[HSE06 ΔSCF on r²SCAN geometries] zincblende cadmium(II) telluride, Cd vacancy defect next to an In atom occupying a Cd lattice site (Vac_Cd–In_Cd), charge -1, atom: Te with 1 In at 2.77 Å and 2 Cd at 2.83 Å, 2.6 Å from the defect (remark: such values missed their lab check, which had only other elements): core-level Te 3d binding-energy shift (relative to the perfect crystal) = -0.32 eV
[r²SCAN ΔSCF] CuAu-I ordered InGaAs2 (P-4m2), As vacancy defect next to a Te atom occupying an As lattice site (Vac_As–Te_As), In and Ga in alternate (001) planes (the real alloy is mostly random), charge 0, atom: Te with 2 Ga at 2.70 Å and 2 In at 2.81 to 3.43 Å, part of the defect (remark: such values missed their lab check, which had only other elements; one k-point can split like atoms by about 0.3 eV): core-level Te 3d binding-energy shift (relative to Te on As's site at charge +1) = -0.56 eV, initial-state part of the Te 3d shift (relative to Te on As's site at charge +1) = -0.55 eV, final-state (screening) part of the Te 3d shift (relative to Te on As's site at charge +1) = -0.01 eV